Computed values

bare Ru(0001), reaction Hf(NMe2)4 → C8H23HfN4* + H* (by C-H scission; Hf(NMe2)4 = tetrakis(dimethylamido)hafnium) at a full inhibitor layer of isopropanol (bound by iPrOH → C3H7O* + ½ H2; 3.8 per nm²), less one molecule per cell,, 1.57 nm² cell by optB88-vdW//r²SCAN+rVV10 (remark: not checked against measurements; no path to this product was searched; the inhibitors move aside, over an unknown barrier) => reaction energy from the separated reactants to the adsorbed products -1.01 eV
Hacac* → acac* + H* on the Pt(111) surface, Hacac: acetylacetone (enol), acac: acetylacetonate by r²SCAN+rVV10//rev-vdW-DF2 (remark: not checked against measurements) => reaction energy at infinite separation of the adsorbed species 0.18 eV
the reaction CHC* → CH* + C* on Ir(211) by RPBE//rev-vdW-DF2 (remark: not checked against measurements) => reaction energy at infinite separation of the adsorbed species 0.15 eV
Ge(100)-(2×1), with one Br on each dimer atom, etch step (*Ge)2GeBr2 + HBr(g) → (*Ge)GeBr3 + *GeH (HBr breaking the Ge-Ge back bond; once the site has reacted with 1 Br2), 1.28 nm² cell by RPBE//r²SCAN+rVV10 (remark: not checked against measurements; includes the strain of a crowded layer; one ligand starts as a bridge to another atom; other bonds change too) => energy change on forming the product from the separated reactants 2.17 eV